Calculations on CdOsCl6 (space group R-3) with PBEsol yield a ΔEf of -0.67 eV atom⁻¹.
With MACE-MPA-0 (machine-learned potential), we obtain for W3Mo4 (space group Fmm2) (remark: without LO-TO splitting) a highest Γ-point phonon frequency of 234 cm⁻¹.
With r2SCAN+rVV10, we obtain for lanthanum cobaltite (LaCoO3) (space group P4/mbm) (remark: doubtful: the run may have ended in a false, metastable or unconverged electronic or spin state) an average DOS within approximately ±0.2 eV of the Fermi level of 0.617 states/eV per atom, a spin polarization near the Fermi level of -71.63 % and a maximum local spin moment of 1.333 Bohr magnetons.
Calculations on CsKTi2O12I2 (space group C2) (+2.4% (001) biaxial strain) with PET-MAD-S 1.6+D3(BJ) (machine-learned potential) yield an atomic volume of 16.8 Å^3/atom.
With r2SCAN, we obtain for AgPt4Zn3 (space group I4/mmm) (constrained to the MgPt4Zn3 lattice) an average DOS within approximately ±0.2 eV of the Fermi level of 0.243 states/eV per atom.
With PBEsol, we obtain for SrAuBiSe3 (space group P21/m) a mean bond length between the Sr site and its 10 nearest neighbours of 3.287 Å.
Calculations on HfPt2Se4Te2 (space group Cm) (+1% biaxial strain in the (001) plane) with rev-vdW-DF2 yield an atomic volume of 24.3 Å^3/atom.
Calculations on Y2Pt3PdGa2 (space group P3m1) with PBEsol+DMFT yield a theoretical bandgap energy of 0.00 eV.